First-principles data

Mg2CdZnO4 in P3m1, neutral Mg vacancy (site 2 of 2), 32-atom cell by DFT-PBEsol -> average outward movement of the atoms coordinating the defect site 0.206 angstrom, largest displacement of a host atom 0.264 angstrom
beta-niobium subnitride, neutral vacant niobium site (VNb), 27 atoms per supercell by DFT-PBEsol -> average outward movement of the atoms coordinating the defect site 0.040 angstrom, largest displacement of a host atom 0.120 angstrom
NaLiTa2O6 in R3, neutral Ta vacancy (site 1 of 2), 40-atom cell by DFT-PBEsol -> average outward movement of the atoms coordinating the defect site -0.204 angstrom, largest displacement of a host atom 0.754 angstrom
ordered Hg₀.₅Zn₀.₅S in #160, neutral vacant mercury site (VHg) (site 1 of 2), 32 atoms per supercell by DFT-PBE -> average outward movement of the atoms coordinating the defect site -0.221 angstrom, largest displacement of a host atom 0.249 angstrom
ordered In₀.₈Al₀.₂As in #8, neutral vacant arsenic site (VAs) (site 3 of 5), 30 atoms per supercell by DFT-PBE -> average outward movement of the atoms coordinating the defect site -0.315 angstrom, largest displacement of a host atom 0.450 angstrom
KMnO₂ in #62, neutral vacant oxygen site (VO) (5-fold site), 32 atoms per supercell by DFT-PBEsol -> average outward movement of the atoms coordinating the defect site 0.035 angstrom, largest displacement of a host atom 0.225 angstrom
tetragonal tungsten silicide in #139, neutral vacant tungsten site (VW), biaxial ε_∥ = -2.4% on (001), 27 atoms/cell by DFT-PBE -> average outward movement of the atoms coordinating the defect site -0.044 angstrom, largest displacement of a host atom 0.064 angstrom
rhombohedral elemental antimony, neutral vacancy (VSb), 32 atoms per supercell by DFT-PBE -> average outward movement of the atoms coordinating the defect site -0.114 angstrom, largest displacement of a host atom 0.151 angstrom
Ge₂Si in #74, neutral germanium-on-silicon antisite defect (GeSi), 30 atoms per supercell by DFT-PBEsol -> average outward movement of the atoms coordinating the defect site 0.041 angstrom, largest displacement of a host atom 0.041 angstrom
ordered WS₀.₂₅Se₁.₇₅ in #156, neutral vacant selenium site (VSe) (site 6 of 7), 36 atoms per supercell by PBE+D3(BJ) -> average outward movement of the atoms coordinating the defect site -0.055 angstrom, largest displacement of a host atom 0.061 angstrom
GaAl₂N₃ in #186, neutral vacant aluminum site (VAl) (site 2 of 2), 48 atoms per supercell by DFT-PBE -> average outward movement of the atoms coordinating the defect site 0.231 angstrom, largest displacement of a host atom 0.256 angstrom
NaLaBiI in #123, neutral vacant iodine site (VI), 32 atoms per supercell by DFT-PBE -> average outward movement of the atoms coordinating the defect site 0.077 angstrom, largest displacement of a host atom 0.112 angstrom
Nb₂CN in #156, neutral vacant carbon site (VC), 36 atoms per supercell by DFT (r2SCAN) -> average outward movement of the atoms coordinating the defect site -0.043 angstrom, largest displacement of a host atom 0.327 angstrom
Ge₂As₂Te₅ in #164, neutral vacant arsenic site (VAs), 36 atoms per supercell by rev-vdW-DF2 -> average outward movement of the atoms coordinating the defect site -0.019 angstrom, largest displacement of a host atom 0.316 angstrom
CrMoCN in #187, neutral vacant molybdenum site (VMo), 32 atoms per supercell by DFT-PBEsol -> average outward movement of the atoms coordinating the defect site -0.004 angstrom, largest displacement of a host atom 0.060 angstrom
PdNiGe in #129, neutral vacant palladium site (VPd), 24 atoms per supercell by DFT-PBEsol -> average outward movement of the atoms coordinating the defect site -0.016 angstrom, largest displacement of a host atom 0.099 angstrom
Pt₅AlP in #123, neutral vacant aluminum site (VAl), 28 atoms per supercell by DFT-PBEsol -> average outward movement of the atoms coordinating the defect site -0.009 angstrom, largest displacement of a host atom 0.022 angstrom
CsSbP₂O₈ in #147, neutral vacant phosphorus site (VP), 36 atoms per supercell by DFT (r2SCAN) -> average outward movement of the atoms coordinating the defect site -0.613 angstrom, largest displacement of a host atom 2.472 angstrom
ordered Sn₀.₂Ge₀.₈S₀.₂Te₀.₈ in #8, neutral vacant germanium site (VGe) (site 1 of 4), 30 atoms per supercell by DFT (r2SCAN) -> average outward movement of the atoms coordinating the defect site 0.053 angstrom, largest displacement of a host atom 0.189 angstrom
LaRu2P2 in I4/mmm, neutral P vacancy, 25-atom cell by DFT-PBE -> average outward movement of the atoms coordinating the defect site 0.052 angstrom, largest displacement of a host atom 0.076 angstrom
In2AlSb3 in I-4m2, neutral Al vacancy, 30-atom cell by DFT-PBEsol -> average outward movement of the atoms coordinating the defect site -0.374 angstrom, largest displacement of a host atom 0.383 angstrom
fluorite-type nickel disilicide, neutral vacant nickel site (VNi), 24 atoms per supercell by DFT (LDA) -> average outward movement of the atoms coordinating the defect site -0.091 angstrom, largest displacement of a host atom 0.091 angstrom
Ge₅Si₂C in #156, neutral vacant silicon site (VSi) (next to 4 Ge), biaxially strained by -0.5% in the (0001) plane (ordered-cell indices), supercell of 32 atoms by DFT (LDA) -> average outward movement of the atoms coordinating the defect site -0.347 angstrom, largest displacement of a host atom 0.517 angstrom
SnHfO₄ in #65, neutral hafnium-on-tin antisite defect (HfSn), 24 atoms per supercell by DFT-PBEsol -> average outward movement of the atoms coordinating the defect site 0.001 angstrom, largest displacement of a host atom 0.007 angstrom